{"compound": "copper (Cu)", "space_group": "#225", "system": "pair of substitutional Si and S atoms on the Cu sublattice, supercell with 108 lattice sites", "method": "PBEsol on rescaled r2SCAN geometries", "remark": "not checked against measurements; only an order of magnitude, with no vibrational entropy", "log10 of the equilibrium association constant K = [XY]/([X][Y]) in dilute solution at 100 °C (pair and free-solute concentrations per host atom)": 1.0, "log10 of the equilibrium association constant K = [XY]/([X][Y]) in dilute solution at 400 °C (pair and free-solute concentrations per host atom)": 0.9}